formula  system  method  remark  result
HfCp(NMe2)3 adsorbed on bare monoclinic HfO2(-111)  intact molecule, surface coverage 0.76 nm^-2  r2SCAN+rVV10  -  net Bader charge on the adsorbate 0.08 e; vacuum level shift on adsorption -0.66 eV
CHCHC(O)CHCCHC/Ru(0001) adsorption system  -  rev-vdW-DF2  -  net Bader charge on the adsorbate -1.62 e; work function change on adsorption (one adsorbate per 1.02 nm²) -0.49 eV; highest harmonic wavenumber of the adsorbate 3048 cm-1
SiH3(NiPr2)/β-Ga2O3(010) (clean surface)  intact molecule, surface coverage 0.73 nm^-2  r2SCAN+rVV10  partly dissociated, with a bond stretched by over 18%; the surface is metastable, as it has a lower form; at best metastable, as a reacted form is lower in r2SCAN+rVV10  net Bader charge on the adsorbate 0.44 e; vacuum level shift on adsorption -0.91 eV
Zn(C2H5)/Co(0001) adsorption system  -  rev-vdW-DF2  -  net Bader charge on the adsorbate 0.18 e; work function change on adsorption (one adsorbate per 0.85 nm²) -0.28 eV; highest harmonic wavenumber of the adsorbate 3002 cm-1
SiH3(NEt2) adsorbed on bare CoSi2(111), ending in a Si-Co-Si trilayer  coverage 0.91 per nm², intact  r2SCAN+rVV10  at best metastable, as a reacted form is lower in r2SCAN+rVV10  net Bader charge on the adsorbate -0.06 e; work function change on adsorption -1.38 eV
HCOOH adsorbed on Rh(111) precovered with 4.0 CH3C per nm²  1.01 nm² cell  rev-vdW-DF2  -  net Bader charge on the adsorbate -0.07 e; work function change on adsorption -0.31 eV; highest harmonic wavenumber of the adsorbate 2970 cm-1
CHC adsorbed on Ir(211)  -  rev-vdW-DF2  -  net Bader charge on the adsorbate -0.51 e; work function change on adsorption (one adsorbate per 1.09 nm²) -0.19 eV; highest harmonic wavenumber of the adsorbate 2990 cm-1
AlHI on the Al-terminated (110) surface of Al3Ta  -  rev-vdW-DF2  -  net Bader charge on the adsorbate -0.43 e; work function change on adsorption (one adsorbate per 1.4 nm²) 0.29 eV; highest harmonic wavenumber of the adsorbate 1280 cm-1